## LaPt5Si3 [Cmcm]
DFT (r2SCAN) results
calculated density: 12.75 g/cm^3
energy relative to the most stable decomposition products: 67 meV/atom
E_coh: 6.12 eV/atom
D(EF): 0.30 per eV per atom

## Cs₈Mg₃Hg(SeO₄)₈·24H₂O [P1̄]
DFT (r2SCAN) results
calculated density: 3.11 g/cm^3
energy relative to the most stable decomposition products: 0 meV/atom
E_coh: 3.67 eV/atom

## ScRbO₂ [P6₃/mmc]
DFT (r2SCAN) results
calculated density: 4.61 g/cm^3
energy relative to the most stable decomposition products: -27 meV/atom
E_coh: 5.55 eV/atom

## half-Heusler BiPtLa [F4̄3m]
rev-vdW-DF2 results
calculated density: 10.85 g/cm^3
energy relative to the most stable decomposition products: -41 meV/atom
D(EF): 0.01 per eV per atom

## VAl₇Cu₈O₁₆ [R3̄m]
B3LYP results
calculated density: 5.01 g/cm^3
energy relative to the most stable decomposition products: 8 meV/atom

## SnIrCa [Pnma]
DFT (r2SCAN) results
calculated density: 8.86 g/cm^3
E_coh: 4.80 eV/atom
D(EF): 0.488 per eV per atom

## Nb₄PdCo₂S₁₂ [C2/m]
DFT (r2SCAN) results
calculated density: 4.33 g/cm^3
energy relative to the most stable decomposition products: -1 meV/atom
E_coh: 4.90 eV/atom
D(EF): 0.06 per eV per atom

## MgZrF6 [Fm-3m]
DFT (r2SCAN) results
calculated density: 3.00 g/cm^3
energy relative to the most stable decomposition products: -2 meV/atom
E_coh: 5.55 eV/atom

## TiLiKO₃ [C2/c]
DFT (r2SCAN) results
calculated density: 3.14 g/cm^3
energy relative to the most stable decomposition products: 2 meV/atom
E_coh: 5.37 eV/atom

## CrNi31 [I4/mmm]
DFT (r2SCAN) results
calculated density: 9.16 g/cm^3
energy relative to the most stable decomposition products: 12 meV/atom
E_coh: 4.60 eV/atom
D(EF): 1.23 per eV per atom

## ArEr₉Ni₁₈Al₂₇ [P6/mmm], spin-unpolarized
DFT (r2SCAN) results
calculated density: 6.53 g/cm^3
D(EF): 0.335 per eV per atom

## ReBa₂LiN₄ [P2₁/m]
DFT (r2SCAN) results
calculated density: 6.30 g/cm^3
energy relative to the most stable decomposition products: -133 meV/atom
E_coh: 5.02 eV/atom

## Al₃Hf₂ [Fdd2]
DFT (r2SCAN) results
calculated density: 8.10 g/cm^3
energy relative to the most stable decomposition products: 20 meV/atom
E_coh: 5.18 eV/atom
D(EF): 0.45 per eV per atom
experiment: density 8.036 g/cm³ (X-ray)

## IrSi₇O₁₆ [C2]
DFT (r2SCAN) results
calculated density: 2.91 g/cm^3
energy relative to the most stable decomposition products: 124 meV/atom
E_coh: 6.19 eV/atom

## Cu₂PS₄ [I4̄2m]
DFT (r2SCAN) results
calculated density: 3.49 g/cm^3
energy relative to the most stable decomposition products: -3 meV/atom
E_coh: 3.61 eV/atom
D(EF): 0.69 per eV per atom

## Ta₁₆RhBa₇O₄₈ [C2/m]
r2SCANh results
calculated density: 7.20 g/cm^3

## Ti₃CSb [Imma]
DFT (r2SCAN) results
calculated density: 6.08 g/cm^3
energy relative to the most stable decomposition products: 77 meV/atom
E_coh: 5.54 eV/atom
D(EF): 0.58 per eV per atom

## YAlN2 [Pna21]
DFT (r2SCAN) results
calculated density: 4.36 g/cm^3
energy relative to the most stable decomposition products: 183 meV/atom
E_coh: 5.93 eV/atom

## RhPb₈Ge₇F₄₈ [P1̄]
PBE0 results
calculated density: 4.73 g/cm^3
energy relative to the most stable decomposition products: 0 meV/atom

## AlBeTa₄ [P4/mcc]
r2SCAN+rVV10 results
calculated density: 13.32 g/cm^3
energy relative to the most stable decomposition products: 2 meV/atom
E_coh: 7.07 eV/atom
D(EF): 0.47 per eV per atom

## Cu₂₄Sb₈Te₃₂Cl [Cm], spin-unpolarized
r2SCAN+rVV10 results
calculated density: 6.18 g/cm^3
E_coh: 3.17 eV/atom
D(EF): 0.282 per eV per atom

## Mg3PdCu [Cmcm]
r2SCAN+rVV10 results
calculated density: 4.84 g/cm^3
energy relative to the most stable decomposition products: 37 meV/atom
E_coh: 3.11 eV/atom
D(EF): 0.30 per eV per atom

## Bi₂MnZr₆ [P6̄2m]
DFT (r2SCAN) results
calculated density: 8.30 g/cm^3
energy relative to the most stable decomposition products: -25 meV/atom
E_coh: 5.00 eV/atom
D(EF): 0.55 per eV per atom

## V₂Sc₂O₇ [C2/m]
r2SCAN+U+rVV10 results
calculated density: 3.63 g/cm^3
energy relative to the most stable decomposition products: 38 meV/atom

## Sc2RhGa [P4/mmm]
DFT (r2SCAN) results
calculated density: 6.17 g/cm^3
energy relative to the most stable decomposition products: 24 meV/atom
E_coh: 4.94 eV/atom
D(EF): 0.53 per eV per atom

## CaRhZn2 [Cmcm]
DFT (r2SCAN) results
calculated density: 6.05 g/cm^3
energy relative to the most stable decomposition products: 44 meV/atom
E_coh: 3.06 eV/atom
D(EF): 0.38 per eV per atom

## Zn₃N₄Te [Pmn2₁]
DFT (r2SCAN) results
calculated density: 6.27 g/cm^3
E_coh: 3.10 eV/atom

## yavapaiite-type SrGeP₂O₈ [C2/m]
r2SCAN+rVV10 results
calculated density: 4.04 g/cm^3
energy relative to the most stable decomposition products: -26 meV/atom
E_coh: 5.57 eV/atom

## V₂CuAg₂BaO₈ [P1̄]
DFT (r2SCAN) results
calculated density: 5.62 g/cm^3
energy relative to the most stable decomposition products: 13 meV/atom
E_coh: 5.11 eV/atom

## Cu₂Sr₄O₇ [P2₁/c]
DFT (r2SCAN) results
calculated density: 5.45 g/cm^3
energy relative to the most stable decomposition products: -33 meV/atom
E_coh: 4.88 eV/atom

## ReHf₂Li [Fm3̄m]
DFT (r2SCAN) results
calculated density: 13.04 g/cm^3
energy relative to the most stable decomposition products: 8 meV/atom
E_coh: 5.65 eV/atom
D(EF): 0.71 per eV per atom

## W₄Ta [R3̄m]
DFT (r2SCAN) results
calculated density: 18.75 g/cm^3
energy relative to the most stable decomposition products: 2 meV/atom
E_coh: 8.05 eV/atom
D(EF): 0.35 per eV per atom